Calculated properties

- Ti-Ag-Al compound Ti2AgAl3 (Cmmm): EAM (force field) (remark: doubtful: it relaxed to a cell whose proportions differ from the given one's by over 8%) incompressibility 68 GPa
- ordered SrZnGe0.5Sn0.5 (P-6m2): r2SCAN incompressibility 47 GPa
- manganese aluminum silicide MnAlSi (I4mm): BEEF-vdW incompressibility 174 GPa
- Cd2SiTe4 (I-42m): PBEsol incompressibility 25 GPa
- La2Rh4NiPdB2 (I4/mmm): HSE06 incompressibility 170 GPa
- ordered Mg0.75Hg0.25O (P-43m): SevenNet-0 (machine-learned potential) incompressibility 107 GPa
- CaAg3Zn2 (P6/mmm): PET-OMat-S (machine-learned potential) incompressibility 63 GPa
- magnesium boron nitride (Mg3BN3) (P4/mmm): PET-OMat-S (machine-learned potential) incompressibility 111 GPa